formula	symmetry	theory	result
CsSc(SO4)2	P-3m1	r2SCAN	principal EFG component Vzz at the Cs site 3.49 ×10²¹ V/m²; ηQ(Cs) 0.00; absolute value of the nuclear quadrupole coupling constant of cesium 0.289 MHz; highest-frequency Cs NQR line 0.062 MHz; principal EFG component Vzz at the Sc site 0.49 ×10²¹ V/m²; ηQ(Sc) 0.00
Na3Ba2YbBiSb2	No. 38	r2SCAN+rVV10	principal EFG component Vzz at the Ba site 9.70 ×10²¹ V/m²; ηQ(Ba) 0.15; absolute value of the nuclear quadrupole coupling constant of barium 55.3 MHz; highest-frequency Ba NQR line 27.8 MHz; principal EFG component Vzz at the Bi site -13.8 ×10²¹ V/m²; ηQ(Bi) 0.09
CdZnTeSe	No. 24	r2SCAN+rVV10 shifted to the HSE06 gap	long-wavelength index of refraction 2.62; optical dielectric constant 6.87; refractive index at 589 nm 2.87; long-wavelength Δn 0.014; birefringence at 589 nm 0.024; absorption threshold for vertical transitions at α = 1 μm⁻¹ 1.70 eV
Ce2FeO5	No. 62	r2SCAN+U	theoretical smallest valence-to-conduction band separation at the same k-point 0.10 eV
TaMnCoGa	No. 216	r2SCAN shifted to the HSE06 gap	long-wavelength index of refraction 4.77; optical dielectric constant 22.7; refractive index at 589 nm 6.04; absorption threshold for vertical transitions at α = 1 μm⁻¹ 1.42 eV; theoretical absorption edge offset above Eg 0.29 eV; absorption threshold for vertical transitions at α = 10 μm⁻¹ 1.72 eV
MgCd2ZnSe4	No. 82	r2SCAN+rVV10	principal EFG component Vzz at the Mg site -0.23 ×10²¹ V/m²; ηQ(Mg) 0.00; absolute value of the nuclear quadrupole coupling constant of magnesium 1.11 MHz; highest-frequency Mg NQR line 0.334 MHz; principal EFG component Vzz at the Zn site -0.23 ×10²¹ V/m²; ηQ(Zn) 0.00
Sc2Fe6Ge3	No. 189	r2SCAN	magnetization M 0.00 μ_B/atom
Ca2Ag3Al4Sn	P-4m2	r2SCAN	intraband plasma frequency 5.06 eV; root-mean-square Fermi velocity 7.50 ×10⁵ m/s; λ × ρ0 15.0 ×10⁻¹⁶ Ω m²; minimum unscreened plasma frequency 4.13 eV; ωp,max 5.46 eV; ρλ product along the best axis 12.9 ×10⁻¹⁶ Ω m²
Cs8ZrMo6O24	No. 12	r2SCAN	formation energy relative to the convex hull 0.0 meV per atom; cohesive energy Ec 5.29 eV/atom; ρ 4.38 g/cm^3
YRu4P12	Im-3	r2SCAN	intraband plasma frequency 1.61 eV; root-mean-square Fermi velocity 2.32 ×10⁵ m/s; λ × ρ0 51.9 ×10⁻¹⁶ Ω m²
V5Si3B	No. 193	r2SCAN	average QTAIM atomic volume of V 9.6 Å3; average QTAIM atomic volume of Si 16.2 Å3; average QTAIM atomic volume of B 10.3 Å3
Zn3Co3(AsO4)4	No. 14	r2SCAN+U	electron effective mass along the b axis 0.39 m_e; effective mass mn* for electrons 11° away from the a axis 0.40 m_e; electron effective mass at 11° from c* 0.41 m_e